| formula | space group | method | remark | highest Γ-point phonon frequency [1/cm] |
|---|---|---|---|---|
| tetragonal Mg2ZnCdS4 | I-4 | MACE-MPA-0 (machine-learned potential) | without LO-TO splitting | 328 |